RPBE run on Ru→Ir substitution (Ru in place of Ir) at the Σ3 (111)[1-10] symmetric tilt GB in CsCl-structure IrAl, 1 solute atom per 0.62 nm² (remark: not checked against measurements) finished: lowest segregation energy, referenced to a substitutional site in bulk IrAl (negative values favour segregation) = 0.56 eV